LDA run on BaGaAlSe4 [P4/nbm] finished: average electron effective mass = 0.33 m₀
PBEsol run on AuRhLa2 [R3m, No. 160] finished: formation energy from the elements = -0.7 eV atom⁻¹
r2SCAN+D3(BJ) run on Al2B3N5 [I-4m2], at 2 GPa (remark: without LO-TO splitting) finished: top zone-centre optical mode = 1158 cm-1
Stillinger-Weber (force field) run on Hg5CdTe6 [P3m1, No. 156], +1.6% [0001] uniaxial strain finished: lowest optical phonon frequency at Γ (imaginary shown as negative) = 18.95 cm-1
PBEsol run on CoZn2 [P-3m1] finished: lowest optical phonon frequency at Γ (imaginary shown as negative) = 94.33 cm-1
HSE06 run on GaV3O8 [Cm, No. 8], -3.6% [010] uniaxial strain finished: maximum local spin moment = 1.546 Bohr magnetons, energy relative to the unstrained structure = 10.37 meV per atom, uniaxial stress (+ tensile, − compressive) = -2.532 GPa
PBEsol run on ZnHgSe2 [P63mc, No. 186] finished: formation energy from the elements = -0.4 eV atom⁻¹
r2SCAN run on WFeF6 [Fm-3m, No. 225] finished: maximum local spin moment = 3.804 Bohr magnetons
r2SCAN run on NiZnGa [P42/mmc] finished: length of lattice vector a = 4.135 Å, cell parameter along the c axis = 5.170 Å, theoretical density = 7.281 g/cm³, ⟨dNN⟩ = 2.438 Å
r2SCAN+D3(BJ) run on Li2H6PtO6 [P-3, No. 147], -0.75% equibiaxial strain in (0001) finished: average volume per atom = 7 Å³/atom
PBEsol run on ZrAuCuSn [Pmmm] finished: bulk resistivity at room temperature = 26 μΩ cm
TM run on SnPbLa2O6 [R-3, No. 148] (remark: doubtful: it includes the strain energy of another functional's geometry) finished: formation energy from the elements = -2.5 eV atom⁻¹